Simulation summary

formula & space group & theory & majority-minus-minority spin polarisation of the current [%] & lowest plasma frequency ω_p along any direction [eV] & largest principal plasma frequency [eV] & resistivity scaling figure of merit ρ_0 × λ [10⁻¹⁶ Ω m²] & ρ_0λ along the optimal transport axis [10⁻¹⁶ Ω m²] & ρλ along the worst axis [10⁻¹⁶ Ω m²] \\
\hline
tetragonal Pt2SmSi2 & P4/nmm & r2SCAN & 0.0 & 3.44 & 5.42 & 12.8 & 10.4 & 23.6 \\
orthorhombic PtSi & Pnma & r2SCAN & 0.0 & 4.58 & 4.99 & 17.1 & 15.4 & 19.2 \\